Calculated properties

We ran DD-RSH-CAM on a Cu_i center in cubic boron arsenide in #216 and found that its distance from the Cu atom to its nearest neighbour, B (charge +1) is 2.12 Å.